{"compound": "AlN (aluminum nitride)", "system": "magnesium-calcium pair (Mg_Al–Ca_Al), charge +1, spin 3/2, about Cs symmetry, nucleus: Al with 4 N at 1.86 to 1.89 Å, 1.86 Å from the atom with the most spin, mean of 2 alike", "method": "hybrid DFT (HSE06)", "remark": "a state with opposed spins is lower; the ground state is unsure", "aluminum-27 nuclear quadrupole coupling eQV_zz/h [MHz]": -3.68, "η": 0.82, "N↑ − N↓ in the atom's Voronoi cell [electrons]": -0.002, "s-orbital spin population in the atom's PAW sphere [electrons]": -0.003, "p contribution to the site's PAW-sphere spin magnetisation [electrons]": -0.006, "d-orbital spin population in the atom's PAW sphere [electrons]": 0.004}